Computed values

bare RuAl(110), surface Al atom (bonded to 6 Ru and 2 Al, and to Ru of the adsorbate; 0.1 Å below the adsorbate-free surface's top heavy atom; one of 2 alike) beside intact adsorbed RuCp2, coverage 1.00 per nm² | r2SCAN+rVV10 (remark: partly dissociated, with a bond stretched by over 18%; at best metastable, as a reacted form is lower) | shortest bond length Al-Ru 2.50 Å | longest bond length Al-Ru 2.66 Å | shortest bond length Al-Al 2.85 Å | longest bond length Al-Al 2.89 Å | bond length Al-Ru (to the adsorbate) 2.55 Å